At the r2SCAN meta-GGA level, FeNp2N3 (space group Immm) shows a states at the Fermi level per eV per atom of its element (Fe 3d) of 0.83, a states at the Fermi level per eV per atom of its element (Np 6d) of 0.15, a states at the Fermi level per eV per atom of its element (Np 5f) of 1.04 and a states at the Fermi level per eV per atom of its element (N 2p) of 0.10.
At the r2SCAN meta-GGA level, Y3Co6Al2 (space group Im-3m) shows a states at the Fermi level per eV per atom of its element (Y 4d) of 0.57, a states at the Fermi level per eV per atom of its element (Co 3d) of 0.98 and a states at the Fermi level per eV per atom of its element (Al 3p) of 0.37.
According to r2SCAN+rVV10, HfBi (space group Pmmn) has a states at the Fermi level per eV per atom of its element (Hf 5d) of 0.47, a states at the Fermi level per eV per atom of its element (Bi 6s) of 0.029 and a states at the Fermi level per eV per atom of its element (Bi 6p) of 0.23.
At the r2SCAN meta-GGA level, Ca3Rh3Ge8 (space group C2/m) shows a states at the Fermi level per eV per atom of its element (Ca 3d) of 0.22, a states at the Fermi level per eV per atom of its element (Rh 4d) of 0.44, a states at the Fermi level per eV per atom of its element (Ge 4s) of 0.072 and a states at the Fermi level per eV per atom of its element (Ge 4p) of 0.30.